Simulation summary

[HSE06 hybrid DFT] cubic IrRu [Pm-3m] (remark: doubtful): ΔE_f = 0.47 eV atom⁻¹
[HISS] tetragonal CoNb2Ru [P4/mmm]: N(E) within ~0.2 eV of E_F = 0.831 states/eV per atom, mean magnitude of the group velocity on the Fermi surface = 5.474 10⁵ m/s
[vdW-DF3-opt1] hexagonal AlPtZr [P-62m]: N(E) within ~0.2 eV of E_F = 0.467 states/eV per atom
[MACE-MPA-0 (machine-learned potential)] tetragonal AlNbPd2 [P4/mmm]: min. optical phonon freq. at Γ (imag. as negative) = 102.9 cm^-1
[DFT (PBEsol)] rhombohedral AlAuS2 [R-3m]: min. optical phonon freq. at Γ (imag. as negative) = 86.97 cm^-1, mean electronic dielectric constant ε_∞ = 8.085, long-wavelength index of refraction (isotropic average) = 2.843, optical anisotropy Δn (n_e − n_o) = 0.363
[r2SCAN meta-GGA] monoclinic Cu2GaTe4Y [P2/m]: average nearest-neighbor distance at the 6-coordinate Ga site = 2.908 Å
[DFT (PBEsol)] YZn3As3 [P63/mmc], on the lattice of YZn3P3: N(E) within ~0.4 eV of E_F = 0.107 states/eV per atom
[DFT-LDA] cubic AsRhSe [P213], at 10 GPa: calculated lowest direct band-gap energy E_dir = 1.475 eV
[TASK] BaCa2Pb3S6 [C2/m]: CBM effective mass = 0.42 m_e
[HSE06 hybrid DFT] cubic Au2CaIn [Fm-3m]: N(E) within ~0.2 eV of E_F = 0.306 states/eV per atom, mean magnitude of the group velocity on the Fermi surface = 12.47 10⁵ m/s
[SCAN+rVV10] trigonal NbReS3Se [P3m1] (remark: doubtful: the cell isn't fully relaxed): N(E) within ~0.2 eV of E_F = 0.643 states/eV per atom, spin polarization P close to the Fermi level = 5.40 %, largest local spin magnetic moment μ_spin = 0.219 μ_B
[HSE06 hybrid DFT] triclinic AlOS3W [P-1]: cell volume per atom = 17.9 Å³ per atom